crystal	symmetry	method	calculated least direct gap [eV]
MoTeSe	#8	HSE06 hybrid DFT	1.56
VSb2Se7	#2	r²SCAN+rVV10	0.35
Sr2ZnO2(SeO4)	#14	r2SCAN meta-GGA	2.41
CuPdO2	Fmmm	r²SCAN+U	1.05